Calculated properties

| Crystal | Space group | Case | Theory | Remark | Result |
|---|---|---|---|---|---|
| Y3MnNi8 | R3m | - | PBEsol | - | mean spin polarisation of the phonon-limited current 15 %; max. current spin polarization P_max over all directions (e–ph scattering only) 19 %; magnitude of the mean spin polarization P of the phonon-limited conductivity 15 %; phonon contribution to the resistivity at room temperature along the best-conducting axis 32.60 μΩ·cm |
| NaHg₈ | I4/mmm | - | r2SCAN | - | V/N 26.1 Å³ per atom |
| inverse spinel nickel manganite | P4₁22 | gap: HSE06, wavelength: 589, thickness: 500 | r2SCAN+U with independent particles and HSE06's gap, where absorption reaches 1 per μm | by direct transitions alone, 0.32 eV above the indirect gap | threshold energy hν for an absorption coefficient of 1 per micron 2.29 eV |
| CaGa2GeN4 | Pmn21 | temperature: 300 | Boltzmann equation in PET-MAD, on a structure that the potential relaxed and DFT didn't | - | mean lattice thermal conductivity κ_L at room temperature (BTE, machine learning potential) 25.73 W/mK; lattice thermal conductivity (LTC) along the highest-LTC direction, MLFF-based BTE, 300 K 30.97 W/mK; LTC in the most thermally resistive direction at room temperature from the phonon Boltzmann equation with MLIP force constants 19.99 W/mK; κ_L anisotropy (max/min) at room temperature from the phonon BTE with an ML potential 1.55; κ_L,avg (300 K, isotopically pure, BTE, MLIP) 26.61 W/mK; phonon ⟨Γ/ω⟩ at room temperature (MLIP, BTE) 0.72 % |
| LaCr₃O₆ | Cmcm | - | r2SCAN+U | - | maximum local magnetic moment 2.43 μ_B; saturation magnetic polarisation J_s 0.00 T; energy change from FM to the most stable non-FM ordering -41.1 meV per magnetic atom |
| monoclinic potassium lutetium tungstate | - | - | r2SCAN | - | electronic contribution to the dielectric constant 4.14; lowest Γ-point optical vibrational wavenumber 62 cm⁻¹; top of the phonon spectrum at Γ with the LO–TO correction applied 944 cm⁻¹ |
| K₆O | P6₃/m | (11-20) facet | r2SCAN | perhaps lowered by a distortion | surface energy per unit area 0.13 J m⁻² |
| Al2CS | P-3m1 | - | HSE06+D3 | - | enthalpy of formation -0.69 eV per atom |
| β-tin | - | - | r2SCAN | - | net magnetization 0.00 μB/atom |
| Li₂NiCuH₆ | Fm-3m | - | r2SCAN | - | net magnetization 0.00 μB/atom |
| Hg2Ni3O8 | C2/m | - | r2SCAN+U | - | bulk modulus B 154 GPa |
| Bi₃Po₂Te₂ | R-3m | - | r2SCAN+D4 | - | largest principal plasma frequency 4.58 eV; ρ_0λ 21.5 10⁻¹⁶ Ω m²; ρλ along the best axis 18.7 10⁻¹⁶ Ω m²; resistivity–mean free path product along the least favorable axis 30.5 10⁻¹⁶ Ω m² |
| In2TaNbO6 | R3 | - | HSE06 | - | net magnetization 0.00 μB/atom |
| ErTaRu₂ | Fm-3m | (110) facet | r2SCAN | - | surface energy per unit area 2.07 J m⁻² |
| NaYSnTe₃ | C2/m | - | r2SCAN+rVV10 | - | bulk modulus B 39 GPa |
| Li₃BaSrNbN₄ | Cc | - | MPB, on r2SCAN with the gap of HSE06 | - | smallest distance between the centers of two waveguides for 450 nm light 524 nm |